- Mg3V2O8 (space group R-3m), at 600 K: DFT (r2SCAN) phonon frequency below which 50% of the heat is carried for a grain size of 100 nm 115 cm^-1, phonon frequency below which 90% of the heat is carried for a grain size of 100 nm 396 cm^-1